Simulation summary

Task: estimate the DFT-LDA result for MgLaYO4 in I4mm (at 2 GPa) (remark: doubtful).
Answer: hole eff. mass (directional harmonic avg.) 1.617 m_e

Q: What does WC give for AuSiAs in F-43m?
A: The D(E) averaged from about 0.2 eV below to about 0.2 eV above EF is 0.302 states/eV per atom.

Task: estimate the LAK result for hexagonal Pd2Ge (palladium germanide) in P63/mmc, No. 194.
Answer: D(E) averaged from about 0.2 eV below to about 0.2 eV above EF 0.459 states/eV per atom

Q: What does GGA-PBE give for HfMoSe3Te in P3m1?
A: The theoretical band gap is 0.00 eV.

Task: estimate the GGA-PBE result for rhombohedral ordered Ge0.4Si0.6 in R3m, No. 160 (applied [11-20]–[0001] shear of +2.4%).
Answer: strain energy per atom 2.027 meV per atom and σ_shear 1.252 GPa

Task: estimate the MACE-MPA-0 (machine-learned potential) result for trigonal AlBPSb in P3m1, No. 156.
Answer: incompressibility 86 GPa

Q: What does GGA-PBE give for rhombohedral Ru2CoNiSi8 (ruthenium cobalt nickel silicide) in R3m, No. 160 (pressure: 8 GPa)?
A: The atomic volume is 13.5 Å³/atom.

Task: estimate the PBE+U result for Gd2FeGa7 in P4mm.
Answer: heat of formation -0.37 eV atom⁻¹

Q: What does GGA-PBE give for orthorhombic ordered AlP0.25As0.75 in Amm2, No. 38?
A: The mass per unit volume is 3.298 g/cm³ and the average nearest-neighbor distance ⟨dNN⟩ is 2.438 Å.

Q: What does rSCAN give for trigonal Ti2NbN3 (titanium niobium nitride) in P-3m1, No. 164 (+2.4% biaxial strain in (0001), no Poisson relaxation)?
A: The theoretical band gap is 0.00 eV.

Task: estimate the GGA-PBE result for ZnPbS2 in P4/mmm.
Answer: theoretical band gap 0.00 eV

Task: estimate the r2SCAN+rVV10 result for trigonal GaAl2N3 (gallium aluminum nitride) in P3m1, No. 156 (P3m1-type order, 33% pairs of dissimilar atoms) (remark: doubtful: it includes the strain energy of another functional's geometry).
Answer: ΔE relative to the P3m1 ordered structure (17% unlike pairs) 0.742 meV per atom